Q: What does LDA give for Sn$_2$Si$_3$C$_2$Ge$_3$ (R3m, No. 160)?
A: The DOS near E$_F$ (about ±0.2 eV) is 0.199 states/eV per atom.

Task: estimate the PBE result for hcp Zr(0001) surface (15.5 Å film).
Answer: DOS near E$_F$ (about ±0.2 eV) 1.334 states/eV per atom

Task: estimate the PBE result for the (010) surface of Pt2Mo-type VNi2 (Immm) (8.8 Å film).
Answer: DOS near E$_F$ (about ±0.2 eV) 1.267 states/eV per atom

Q: What does PBE+D3(BJ)+SOC give for a (0001) film of Bi (about 8 Å thick, with In for the outermost Bi)?
A: The DOS near E$_F$ (about ±0.2 eV) is 0.421 states/eV per atom.

Task: estimate the PBEsol result for a (001)-oriented slab of Ba$_2$IrO$_4$ (about 13 Å thick (on the ordered crystal's own axes), with Sr for the outermost Ba).
Answer: DOS near E$_F$ (about ±0.2 eV) 0.542 states/eV per atom

Task: estimate the WC result for NbNiSi(110) surface (F-43m, No. 216) (10.0 Å film) (remark: doubtful).
Answer: DOS near E$_F$ (about ±0.2 eV) 0.439 states/eV per atom

Task: estimate the rev-vdW-DF2 result for LiAlSi(001) surface (P4/nmm, No. 129) (6.6 Å film).
Answer: DOS near E$_F$ (about ±0.2 eV) 0.134 states/eV per atom

Task: estimate the PBEsol result for rutile VO$_2$(001) surface (7.0 Å film).
Answer: DOS near E$_F$ (about ±0.2 eV) 0.472 states/eV per atom, spin polarization near E$_F$ 81.01 % and largest atomic spin magnetic moment 0.679 μB

Task: estimate the PBEsol result for the (10-10) surface of Ti2CO (R-3m) (4.3 Å film).
Answer: DOS near E$_F$ (about ±0.2 eV) 0.709 states/eV per atom

Task: estimate the PBEsol result for GdN(110) surface (Fm-3m, No. 225) (10.4 Å film) (remark: doubtful).
Answer: DOS near E$_F$ (about ±0.2 eV) 0.039 states/eV per atom and spin polarization near E$_F$ 96.85 %

Q: What does PBE give for ZnGePAs(11-20) surface (R3m, No. 160) (6.0 Å film)?
A: The DOS near E$_F$ (about ±0.2 eV) is 0.415 states/eV per atom.

Task: estimate the WC result for TiNbSiGe(010) surface (Cm, No. 8) (9.1 Å film).
Answer: DOS near E$_F$ (about ±0.2 eV) 0.538 states/eV per atom

Q: What does PBEsol give for a (001)-oriented slab of NiSi (about 14 Å thick, with Pt for the outermost Ni)?
A: The DOS near E$_F$ (about ±0.2 eV) is 0.333 states/eV per atom.

Task: estimate the PBEsol result for WSiC$_2$(11-20) surface (R3m, No. 160) (9.3 Å film).
Answer: DOS near E$_F$ (about ±0.2 eV) 0.402 states/eV per atom

Q: What does SCAN give for Au3Cu (Pm-3m)?
A: The DOS near E$_F$ (about ±0.2 eV) is 0.306 states/eV per atom and the mean magnitude of the group velocity on the Fermi surface is 8.458 10⁵ m/s.

Task: estimate the PBEsol result for HfAl(11-20) surface (P-6m2, No. 187) (9.2 Å film).
Answer: DOS near E$_F$ (about ±0.2 eV) 0.693 states/eV per atom